monoclinic CuNiBa [P2_1/m]; r2SCAN+rVV10; quadrupole coupling size (Ni) 12.1 MHz; highest NQR line (Ni) 6.54 MHz; field gradient Vzz (Cu) 4.62 ×10²¹ V/m²; field gradient's asymmetry (Cu) 0.34; quadrupole coupling size (Cu) 24.6 MHz; highest NQR line (Cu) 12.5 MHz
orthorhombic BiK7O2 [Cmmm]; r2SCAN+rVV10; volume 30.5 Å³/atom
orthorhombic SnRh3Mn2 [Cmmm]; r2SCAN meta-GGA; net magnetic moment 1.56 μB/atom
orthorhombic YGe [Pnma]; r2SCAN meta-GGA; reflectance (450 nm) 46 %; reflectance (550 nm) 44 %; reflectance (633 nm) 40 %; reflectance (650 nm) 40 %
monoclinic C11H8N2 [Cc]; r2SCAN+rVV10; nearest neighbours (H–N) 1.04 Å; nearest neighbours (C–H) 1.08 Å; nearest neighbours (C–N) 1.33 Å; nearest neighbours (C–C) 1.38 Å
Ag4Ge2Te5 [R-3m]; r2SCAN+rVV10; electrons per atom (filled shells, Ag 4d) 9.8; band centre from the Fermi level (filled shells, Ag 4d) -4.38 eV; electrons per atom (filled shells, Ge 4s) 1.8; band centre from the Fermi level (filled shells, Ge 4s) -7.43 eV; electrons per atom (filled shells, Ge 4p) 2.2; electrons per atom (filled shells, Te 5s) 1.8
tetragonal BiAg4Pd3 [I4/mmm]; r2SCAN meta-GGA; plasma frequency 5.16 eV; rms Fermi velocity 7.17 ×10⁵ m/s; resistivity times mean free path 14.1 ×10⁻¹⁶ Ω m²; lowest plasma frequency 4.68 eV; highest plasma frequency 5.39 eV; resistivity times mean free path along best axis 13.3 ×10⁻¹⁶ Ω m²
Ti3Ru2Rh [P4/mmm]; r2SCAN meta-GGA; unscreened plasma energy of free electrons 4.21 eV; least unscreened plasma energy over polarisations 3.57 eV; lowest plasmon 10.83 eV; sunlight absorbed by an opaque piece 44 %; daylight through a 10 nm film 15 %; width of hyperbolic range 0.00 eV